1. β-Si3N4(0001) with 6.0 F and 6.0 NH per nm², etch step H(g) → H (on the site's own Si), with the surface's N-Si parted (the first reaction of H• near the Si-N back bond (to *NH) of (*N)2(*NH)SiF), 1.50 nm² cell: HSE06-D3(BJ)//r2SCAN+rVV10 (remark: this method missed its lab check on barriers; a lower path may exist; another bond may react more easily; semilocal DFT tends to lower or remove radicals' barriers; the saddle may be that of another motion) activation energy E_a with respect to the adsorbed reactant state 1.67 eV, ΔE‡ measured from the separated reactants 1.64 eV, reverse barrier 0.29 eV, overall activation barrier ΔE‡ (largest uphill difference between any state and a subsequent one) 1.67 eV
2. Al/Ta co-substituted Pca2₁ Hf0.5Zr0.5O2 (Al on 6.25% of cation sites, Ta on 6.25% of cation sites), (001)-oriented film at 0% biaxial strain, single Hf14Zr14Al2Ta2O64 special quasirandom structure: HSE06 on r2SCAN+rVV10 geometries (remark: not checked against measurements) theoretical energy band gap (counting any defect levels) 5.4 eV